{"formula": "Ti_Al + H near the interface of amorphous Al2O3 on amorphous InGaZnO4", "case": "1.3 Å into the a-Al2O3 from interface 1", "xc": "TASK", "remark": "one site in one model; shallow levels aren't counted; the passivant doesn't stay bonded at the defect; its depth differs with its charge", "equilibrium trap charge state with EF at Ev of a-InGaZnO4 [e]": 2, "equilibrium defect charge in the n-type limit, EF = EC of amorphous InGaZnO4 [e]": 1}